compound	space group	case	theory	remark	ΔHf [eV atom⁻¹]	measured
CoPtSi2	P21	-	DFT-PBE	doubtful: it includes the strain energy of another functional's geometry	-0.37	-
ZrMoN2	P-6m2	-	MACE-MPA-0 (machine-learned potential)	-	-0.90	-
Ca2InN	Cmcm	-	PET-MAD-S 1.6 (machine-learned potential)	-	-0.84	-
Ba₂CdHgO₄	Pmn2₁, No. 31	-	TPSS	doubtful: it includes the strain energy of another functional's geometry	-1.66	-
YScIn₂N₄	P2/m, No. 10	-	MACE-MPA-0 (machine-learned potential)	-	-0.76	-
LaAgBiSb	P4/nmm, No. 129	-	DFT-PBE	-	-0.69	-
Y₂Sc₂BN₅	I4/mmm, No. 139	-	PET-OMAD-S (machine-learned potential)	-	-1.30	-
anatase-type tin(IV) oxide	I4₁/amd, No. 141	-	r²SCAN+D3(BJ)	doubtful: it includes the strain energy of another functional's geometry	-1.90	SnO2 (tetragonal, P42/mnm): formation enthalpy = -577.63 kJ/mol (298 K)
CsCa₄AsO₃	P6̄m2, No. 187	-	DFT-PBE	-	-1.88	-
CdGeO₂	P4mm, No. 99	-	r²SCAN+rVV10	-	-1.01	-
tantalum heminitride	P6₃/mmc, No. 194	-	RPBE	doubtful: it includes the strain energy of another functional's geometry	-0.69	Ta2N (hexagonal): formation enthalpy = -64.7 kcal/mol (298 K)
Zr3CN2	Immm	-	revPBE	doubtful: it includes the strain energy of another functional's geometry	-1.57	-
Pb₃HfTi₂O₉	P4/mmm, No. 123	-	DFT-PBE	-	-2.33	-
SiSbI	P3m1	-	rev-vdW-DF2	-	0.05	-
Pt₂Pd₃Ge₂Si₃	P3m1, No. 156	-	DFT-PBEsol	-	-0.24	-
ScYGa₂N₄	Pm, No. 6	-	PET-OMat-S (machine-learned potential)	-	-1.00	-
MnFeCoNi9	Amm2	-	PET-OMat-S (machine-learned potential)	-	-0.06	-
NbFeB	Fmmm, No. 69	-	PET-OMat-S (machine-learned potential)	-	-0.09	-
Mn₂FeNi₅	Pmmm, No. 47	-	PET-OMat-S (machine-learned potential)	-	-0.08	-
sodium tetrathiotantalate	P4̄3m, No. 215	-	DFT-PBEsol	-	-1.07	-
LiAlPI	R3m, No. 160	-	DFT (LDA)	-	-0.25	-
HfZr2SiO8	Pmmm	-	DFT-PBEsol	-	-3.18	-
Zr₂V₃N₅	R3̄m, No. 166	-	PET-OMat-S (machine-learned potential)	-	-1.27	-
ordered Hf₀.₅Ti₀.₅Br₄	P2, No. 3	-	DFT (r2SCAN)	doubtful: it includes the strain energy of another functional's geometry	-1.63	-
Fe3AuC2	P6/mmm	-	DFT-PBE	-	0.33	-
ordered Hg₀.₈Zn₀.₂Te	I4̄m2, No. 119	-	DFT-PBE	-	-0.21	-
InCuS	Cmme, No. 67	-	DFT-PBE	-	-0.04	-
Ta2As3	Pnma	-	LAK	doubtful: it includes the strain energy of another functional's geometry	-0.19	-
LaZn₃Si₂	P6/mmm, No. 191	started as P63/mcm	DFT (r2SCAN)	-	-0.17	-
ordered GaSe₀.₆₂₅S₀.₃₇₅	P3m1, No. 156	-	RPBE+D3	doubtful: it includes the strain energy of another functional's geometry	-0.65	-
YPdInO₄	I4mm, No. 107	-	DFT-PBE	-	-1.75	-
Na₂Zn₂CSe	P4mm, No. 99	-	DFT-PBEsol	-	0.00	-